## Eu3Ge5 [#63]
r²SCAN results
calculated electronic band gap: 0.00 eV

## K2LiNbO4 [#14]
HSE results
calculated electronic band gap: 5.63 eV